Calculated properties

formula, symmetry, case, theory, remark, substitutional energy [eV]
CaPd2GeSi, I4mm, "Ga substituting for Si, 1 in 5", PBEsol, -, 0.27
zinc-blende ZnS, -, "point defect Te_{Zn}, sublattice concentration 1/16", HSE06, doubtful: it includes the strain energy of another functional's geometry, 4.14
Ag₂HgGeSTe₃, Cm, "point defect Br_{S}, sublattice concentration 1/4", r2SCAN+SOC, doubtful: it includes the strain energy of another functional's geometry, 0.20
SiO2, C2/m, "Li substituting for Si (site 1 of 2), 1 in 12", TM, doubtful: it includes the strain energy of another functional's geometry, 9.47
Sn₅SiGe₆, P1, "point defect Ga_{Sn} (next to 3 Ge and 1 Sn), sublattice concentration 1/10", r2SCAN, -, -0.16
CaAu₄Cd₂, I4/mmm, "point defect Pt_{Au}, sublattice concentration 1/16", MS-B86bl, doubtful: it includes the strain energy of another functional's geometry, 0.12
Sc12InAl3, P4/mmm, "Tl substituting for Al (site 2 of 2), 1 in 6", GAM, doubtful: it includes the strain energy of another functional's geometry, 0.74
PbCdSeTe, P1, "point defect Sn_{Pb} (next to 3 Se), sublattice concentration 1/9", HSE06, doubtful: it includes the strain energy of another functional's geometry, 0.17
Sc₃Zn₉Al₂, C2/m, "point defect Lu_{Sc} (12-fold site), sublattice concentration 1/6", SOGGA, doubtful: it includes the strain energy of another functional's geometry, -0.11
CsLi₂Br₃, P4̄m2, "point defect I_{Br} (4-fold site), sublattice concentration 1/24", r2SCAN, -, 0.69
Y₂PdGa₇, P4̄m2, "point defect Al_{Ga} (site 2 of 5), sublattice concentration 1/28", r2SCAN, -, -0.04
L12 NbRu₃, -, "point defect Al_{Nb}, sublattice concentration 1/8", SevenNet-l3i5 (machine-learned potential), -, -0.37
rock-salt ZrN, Fm3̄m, "point defect Sb_{Zr}, sublattice concentration 1/16", LDA, doubtful: it includes the strain energy of another functional's geometry, 6.95
Sr₃CoRuO₆, R3̄c, "point defect Ta_{Ru}, sublattice concentration 1/4", r2SCAN, -, -6.29
Hf2ZrSeTe5, P3m1, "Ta substituting for Hf (next to 6 Te), 1 in 8", SOGGA, doubtful: it includes the strain energy of another functional's geometry, 1.44
Ga₂Al₄N₅As, Cm, "point defect O_{N} (site 2 of 5), sublattice concentration 1/10", LDA, doubtful: it includes the strain energy of another functional's geometry, -2.15
AgIn₂AsS₂, I4̄m2, "point defect Se_{As}, sublattice concentration 1/5", r2SCAN-L, doubtful: it includes the strain energy of another functional's geometry, -0.05
vacancy-ordered double perovskite Rb₂PtCl₆, -, "point defect Cs_{Rb}, sublattice concentration 1/8", HSE06, doubtful: it includes the strain energy of another functional's geometry, -0.12
Ba₃Ir₄Ge₄, I4̄2m, "point defect Ru_{Ir}, sublattice concentration 1/12", r2SCAN+rVV10, doubtful: it includes the strain energy of another functional's geometry, 0.53
Ba3SrNb2O9, P-3m1, "Cl substituting for O (6-fold site), 1 in 18", PBEsol, -, 3.04
Mg₃Cd₃S₄Te₂, P3m1, "point defect I_{Te} (next to 1 Cd and 3 Mg), sublattice concentration 1/8", PET-OMat-S (machine-learned potential), -, 0.00
LiIrPb2O6, R3, "Bi substituting for Pb (site 2 of 2), 1 in 8", HSE06, -, -0.53
A15 Mo₃Pt, Pm3̄n, "point defect As_{Pt}, sublattice concentration 1/8", r2SCAN+SOC, -, 0.04
Ba₂Pd₄SbBi₃, C222, "point defect Cd_{Pd} (site 2 of 3), sublattice concentration 1/12", r2SCAN, doubtful: it includes the strain energy of another functional's geometry, 0.38
La₂Si₂O₇, P1, "point defect N_{O} (site 11 of 14), sublattice concentration 1/28", SevenNet-0 (machine-learned potential), -, 5.18
Ba2Pt3ZnSi4, C222, "Sr substituting for Ba, 1 in 6", SevenNet-l3i5 (machine-learned potential), -, -0.30
Zr₄C₂TeSe, P6̄m2, "point defect Ti_{Zr} (site 1 of 2), sublattice concentration 1/16", r2SCAN, -, 0.67
Sr₃ScCrO₆, R3̄c, "point defect Cl_{O}, sublattice concentration 1/24", r2SCAN, not the ground state, 4.26
TaNbW₂Se₈, P3m1, "substitutional vanadium on the tungsten site (site 2 of 2), sublattice concentration 1/8", HSE06, doubtful: it includes the strain energy of another functional's geometry, -0.25
MgY₄Ga₃, P4/mmm, "point defect Zn_{Mg}, sublattice concentration 1/4", LDA, doubtful: it includes the strain energy of another functional's geometry, -0.73
NaAuO2, P21/m, "K substituting for Na, 1 in 8", MACE-MPA-0 (machine-learned potential), -, 0.03
GeSe₂, I4̄2d, "point defect Li_{Ge}, sublattice concentration 1/10", PET-OMat-S+D3(BJ) (machine-learned potential), doubtful: it relaxed to a cell whose proportions differ from the given one's by over 8%, 0.98